* F/GaN(0001) (top Ga atoms 3/4 NH2, 1/4 NH3), coverage 0.95 per nm²: rev-vdW-DF2//r2SCAN+rVV10 (remark: not checked against measurements; the slab has an unscreened polarization field; at best metastable, as a reacted form is lower in r2SCAN+rVV10) E_slab+ads − E_slab − E_ads,free -2.33 eV, adsorption energy referenced to half a gas-phase F2 molecule -1.15 eV
* NiSi (space group Pnma), free-standing 0.84 nm thick (001) film, 12 atomic layers, both faces Si-terminated and cut 0.59 Å above the next Ni layer, with 5.9 N atoms/nm² adsorbed in an ordered layer on the top face: RPBE on rescaled r2SCAN geometries DOS at EF per conductor atom 0.506 states/(eV atom)